PBE gives vanadium on the tungsten site in tetragonal ordered Mo₀.₅W₀.₅O₃ [#99] (sublattice concentration 1/4) (remark: doubtful) a total spin moment per cell of 0.110 μB and a largest single-site spin moment (m_max) of 0.012 μB.
RPBE predicts that orthorhombic yttrium nickelate [#62] (remark: doubtful: it includes the strain energy of another functional's geometry) has an E_form of -2.0 eV/atom.
r2SCAN predicts that IrNiGe2 [Pmn21] has a density of states within about 0.2 eV of the Fermi energy of 0.172 states/eV per atom.
PBE gives the (010) face of orthorhombic Co₂FeMn [#44] (4.0-Å-thick slab) a density of states within about 0.2 eV of the Fermi energy of 0.907 states/eV per atom, a degree of spin polarisation around E_F of -51.59 % and a largest single-site spin moment (m_max) of 3.581 μB.
LDA predicts that an ultrathin sheet of orthorhombic chromium sulfur bromide [#59] (2 ML) has an electron affinity χ of 5.5 eV.
HSE06@PBE predicts that the (112̄0) face of rhombohedral calcium nitride chloride [#166] (5.4-Å-thick slab) has a VBM depth below vacuum of 3.4 eV.
r2SCAN predicts that the (110) face of cubic In₂Au [#225] (11.6-Å-thick slab) has a work function of 4.3 eV.
HSE06@PBE gives the (110) surface of chalcopyrite AgInS2 [I-42d] (8.4 Å film) a VBM depth below vacuum of 6.6 eV.
PBEsol+D3 predicts that the (001) face of tetragonal cadmium(II) oxide [#136] (3.6-Å-thick slab) has a VBM depth below vacuum of 5.7 eV.
PBEsol gives the (110) face of zinc-blende gallium bismuthide [#216] (9.0-Å-thick slab) an average nearest-neighbour interatomic distance of 2.732 Å, a separation of the film's two opposite outermost atomic planes of 7.343 Å and a shortest interatomic distance of 2.722 Å.
PBEsol gives trigonal Zn₅MgO₆ [#157] a calculated band-gap energy of 1.1 eV.
AM05 predicts that the (111) surface of fluorite-type PtSn2 [Fm-3m] (11.2 Å film) has a density of states within about 0.2 eV of the Fermi energy of 0.413 states/eV per atom.
LDA gives the (112̄0) face of trigonal TaTiHfN₃ [#156] (7.7-Å-thick slab) a surface formation energy of 3.0 J/m².
PBE+D3(BJ) gives an ultrathin sheet of 3R-zirconium dichloride (2 ML) an average nearest-neighbour interatomic distance of 2.591 Å, a geometric thickness (center to center of the outermost atoms) of 9.882 Å and a mean interlayer spacing ⟨d⟩ of 6.452 Å.
LDA gives trigonal ordered Hf₀.₇₅Zr₀.₂₅Se₂ [#164] (remark: doubtful: the gap is so narrow that the bands may be crossed or inverted) a calculated band-gap energy of 0.1 eV.
PBEsol gives the (110) face of CsCl-type SiRu [#221] (10.3-Å-thick slab) an average nearest-neighbour interatomic distance of 2.470 Å, a separation of the film's two opposite outermost atomic planes of 8.309 Å and a shortest interatomic distance of 2.422 Å.
LDA predicts that tetragonal SnGa [#119] has a volume of 22 A^3/atom.
PBE gives As substituting for Se in wurtzite ZnSe [P63mc] (under +2% of biaxial strain in the (0001) plane, 1 in 18) an energy of substitution of 2.0 eV.
PBE gives monoclinic Be₂CaAs₂ [#12] a volume of 18 A^3/atom.
rVV10 gives an ultrathin sheet of ordered Bi₂S₁.₅Se₁.₅ an E_form of -0.3 eV/atom.
PBEsol+D3(BJ) gives the (111) face of cubic In₃La [#221] (5.4-Å-thick slab) a density of states within about 0.2 eV of the Fermi energy of 0.539 states/eV per atom.
MACE-MPA-0 (machine-learned potential) predicts that tetragonal ordered Mg₂Sn₀.₂₅Si₀.₅Ge₀.₂₅ [#139] has a B_0 of 51 GPa.
rVV10 predicts that the (001) surface of Cu [Fm-3m] (16.3 Å film) has a density of states within about 0.2 eV of the Fermi energy of 0.310 states/eV per atom.
PBE+D3(BJ) gives rhombohedral KRbSeBr₃Cl₃ [#160] (remark: doubtful) an effective mass of electrons of 0.46 m_e.